First-principles data

Y-Ir-Rh compound Y2IrRh (#225), platinum at the iridium position, 1 in 8 by optPBE-vdW → density of states within about 0.4 eV of the Fermi energy 0.419 states/eV per atom
titanium tantalum aluminum carbide (Ti3Ta2Al2C3) (#160), zinc at the aluminum position (next to 6 Al, 3 Ta and 3 Ti), 1 in 8 by HSE06 → ΔE_sub 0.68 eV